RPBE run on NbAl3 (I4/mmm), D022 structure, in tension along [111], other stresses relaxed (remark: past the first instability in r2SCAN) finished: σ_true at 15% tensile strain = 19.6 GPa, σ_true at 17.5% tensile strain = 20.0 GPa, σ_true at 20% tensile strain = 20.1 GPa, σ_true at 22.5% tensile strain = 20.1 GPa, σ_true at 25% tensile strain = 20.1 GPa, σ_true at 27.5% tensile strain = 19.8 GPa
RPBE run on SnCu₃ (Pmmn), D0a structure, axes b < c < a, in tension along [001], other stresses relaxed finished: σ_true at 1% tensile strain = 0.53 GPa, σ_true at 2.5% tensile strain = 1.28 GPa, σ_true at 5% tensile strain = 2.49 GPa, σ_true at 7.5% tensile strain = 3.64 GPa, σ_true at 10% tensile strain = 4.12 GPa, σ_true at 10.6% tensile strain = 4.21 GPa
RPBE run on Al₃Ta (I4/mmm), D022 structure, in uniaxial strain normal to (100), lateral lattice held (remark: past the first instability in r2SCAN) finished: σ_true at 18% tensile strain = 25.5 GPa, σ_true at 21% tensile strain = 26.4 GPa, σ_true at 24% tensile strain = 26.8 GPa, σ_true at 27% tensile strain = 26.7 GPa, σ_true at 30% tensile strain = 26.1 GPa
DFT (r2SCAN) run on AlCo (Pm3̄m), in tension along [221], other stresses relaxed (remark: run without spin, though a magnetic state lies lower at the highest stress) finished: σ_true at 1% tensile strain = 3.60 GPa, σ_true at 2.5% tensile strain = 8.57 GPa, σ_true at 5% tensile strain = 15.7 GPa, σ_true at 7.5% tensile strain = 21.4 GPa, σ_true at 10% tensile strain = 25.8 GPa, σ_true at 12.5% tensile strain = 29.1 GPa
DFT-PBEsol run on CuI (F-43m), in tension along [110], other stresses relaxed (remark: past the first instability in r2SCAN) finished: σ_true at 17.5% tensile strain = 5.55 GPa, σ_true at 20% tensile strain = 5.64 GPa, σ_true at 22.5% tensile strain = 5.62 GPa, σ_true at 25% tensile strain = 5.49 GPa
RPBE run on Ru (P6₃/mmc), ordered alloy formed by replacing 1 out of every 16 Ru atoms with Ca, neutral Ru15Ca cell of symmetry P-6m2, in tension along [0001], other stresses relaxed finished: σ_true at 15% tensile strain = 25.1 GPa, σ_true at 17.5% tensile strain = 25.0 GPa, σ_true at 20% tensile strain = 24.4 GPa
DFT (r2SCAN) run on Ga2O3 (R-3c), corundum-type structure, in tension along [0001], other stresses relaxed (remark: past the first instability in r2SCAN) finished: σ_true at 12.5% tensile strain = 36.9 GPa, σ_true at 15% tensile strain = 43.0 GPa, σ_true at 17.5% tensile strain = 48.2 GPa, σ_true at 20% tensile strain = 49.3 GPa, σ_true at 21.2% tensile strain = 49.2 GPa, σ_true at 22.5% tensile strain = 44.9 GPa
RPBE run on TiAl (P4/mmm), L10 structure, in tension along [101], other stresses relaxed finished: σ_true at 13.6% tensile strain = 12.0 GPa, σ_true at 15% tensile strain = 11.9 GPa, σ_true at 17.5% tensile strain = 10.1 GPa
DFT (r2SCAN) run on W (Im-3m), ordered alloy with Se on 1 of 16 W sites, neutral W15Se cell of symmetry Pm-3m, in tension along [100], other stresses relaxed finished: σ_true at 15% tensile strain = 26.6 GPa, σ_true at 16.2% tensile strain = 26.2 GPa, σ_true at 17.5% tensile strain = 25.1 GPa
RPBE run on Cu (Fm3̄m), ordered alloy formed by replacing 1 out of every 16 Cu atoms with Ta, neutral Cu15Ta cell of symmetry Im-3m, in tension along [110], other stresses relaxed finished: σ_true at 1% tensile strain = 1.02 GPa, σ_true at 2.5% tensile strain = 2.22 GPa, σ_true at 5% tensile strain = 3.35 GPa, σ_true at 6.2% tensile strain = 3.61 GPa, σ_true at 6.8% tensile strain = 3.60 GPa, σ_true at 7.5% tensile strain = 3.60 GPa
RPBE run on AlAs (F4̄3m), under a constant hydrostatic pressure of 8 GPa, in tension along [100], other stresses relaxed, stress and strain counted from the hydrostatic state (remark: past the first instability in r2SCAN) finished: σ_true at 32.5% tensile strain = 23.5 GPa
DFT-PBEsol run on NbSi₂ (P6₂22), C40 structure, in tension along [2-1-10], other stresses relaxed finished: σ_true at 15% tensile strain = 29.2 GPa, σ_true at 17.5% tensile strain = 30.2 GPa, σ_true at 20% tensile strain = 30.2 GPa, σ_true at 22.5% tensile strain = 29.5 GPa
DFT (r2SCAN) run on La2O3 (P-3m1), A-type structure, in tension along [2-1-10], other stresses relaxed finished: σ_true at 1% tensile strain = 0.86 GPa, σ_true at 2.5% tensile strain = 2.16 GPa, σ_true at 5% tensile strain = 4.18 GPa
DFT-PBEsol run on RhAl (Pm-3m), in tension along [111], other stresses relaxed finished: σ_true at 15% tensile strain = 21.1 GPa
DFT (r2SCAN) run on RuSi (Pm-3m), in uniaxial strain normal to (100), lateral lattice held (remark: run without spin, though a magnetic state lies lower at the highest stress; past the first instability in r2SCAN) finished: σ_true at 12% tensile strain = 39.2 GPa, σ_true at 15% tensile strain = 41.4 GPa, σ_true at 18% tensile strain = 42.6 GPa, σ_true at 21% tensile strain = 43.7 GPa, σ_true at 24% tensile strain = 44.7 GPa, σ_true at 27% tensile strain = 45.7 GPa
optB88-vdW run on WS₂ (P6₃/mmc), 2H polytype, in tension along [2-1-10], other stresses relaxed (remark: the structure may change to another form before the highest stress) finished: σ_true at 22.5% tensile strain = 19.4 GPa, σ_true at 25% tensile strain = 19.1 GPa, σ_true at 27.5% tensile strain = 17.4 GPa
RPBE run on InP (P63mc), wurtzite structure, in tension along [2-1-10], other stresses relaxed finished: σ_true at 1% tensile strain = 0.79 GPa, σ_true at 2.5% tensile strain = 1.92 GPa, σ_true at 5% tensile strain = 3.61 GPa, σ_true at 7.5% tensile strain = 5.10 GPa, σ_true at 10% tensile strain = 6.31 GPa, σ_true at 12.5% tensile strain = 7.29 GPa